Within PET-MAD-S 1.6 (machine-learned potential), Ca2BiInS5 [Cmc21] is found to have an enthalpy of formation of -1.38 eV atom⁻¹.
monoclinic calcium peroxide [C2/c] was studied in PBEsol, where its enthalpy of formation equals -2.06 eV atom⁻¹. In experiments on CaO2 (I4/mmm), the formation enthalpy is -157.5 kcal/mol.
Within PET-OMat-S (machine-learned potential), cubic RbSrMgIn [F-43m] is found to have an enthalpy of formation of 0.07 eV atom⁻¹.
tetragonal BaAgAl3 [I4mm] was studied in optB88-vdW, where its enthalpy of formation equals -0.35 eV atom⁻¹.
Within rev-vdW-DF2, monoclinic Pd2Te2IBr3 [Pm] is found to have an enthalpy of formation of -0.52 eV atom⁻¹.
BaSr2ZnSi2O8 [P-3m1] was studied in r2SCAN+rVV10, where its enthalpy of formation equals -3.10 eV atom⁻¹.
tetragonal Mo2RhCu [P4/mmm] was studied in PBEsol, where its enthalpy of formation equals 0.07 eV atom⁻¹.
Within HSE06, InGaB2As3Sb [Cm] is found to have an enthalpy of formation of 0.05 eV atom⁻¹.
tetragonal Lu2NBi [P4/nmm] was studied in PBEsol, where its enthalpy of formation equals -1.30 eV atom⁻¹.
hexagonal BaTiAs2 [P63/mmc] was studied in HSE06, where its enthalpy of formation equals -1.05 eV atom⁻¹.
Within PBEsol, half-Heusler NbIrGe is found to have an enthalpy of formation of -0.61 eV atom⁻¹.
triclinic CsKSb2SSe3 [P1] was studied in GAM, where its enthalpy of formation equals -0.65 eV atom⁻¹.
tetragonal HfNi2Si2 [I4/mmm] was studied in RPA@r2SCAN, where its enthalpy of formation equals -0.65 eV atom⁻¹.
Within rSCAN, YPdGe2 [R-3m] (remark: doubtful: it includes the strain energy of another functional's geometry) is found to have an enthalpy of formation of -0.75 eV atom⁻¹.
Within rev-vdW-DF2, rhombohedral HgGaSbTe [R3m] (remark: doubtful: it includes the strain energy of another functional's geometry) is found to have an enthalpy of formation of -0.10 eV atom⁻¹.
Within r2SCAN+D4, tetragonal RbMg4As3 [P4/mmm] (remark: doubtful: it includes the strain energy of another functional's geometry) is found to have an enthalpy of formation of -0.81 eV atom⁻¹.